LAK on r2SCAN geometries run on amorphous InGaZnO4 quenched at 270 K/ps, In atom (bonded to 6 O; 3.98 Å from the defect) at interstitial H (charge -1; as H on metal; nearest metals Zn at 1.6 Å, Zn at 2.0 Å, In at 2.7 Å, Ga at 2.8 Å and Zn at 3.1 Å) (remark: such values missed their lab check, which had only other elements; a learned potential made the glass; usually not the lowest form at this charge; includes a lasting rearrangement of the glass) finished: nuclear quadrupole interaction constant C_Q(¹¹⁵In) = -147 MHz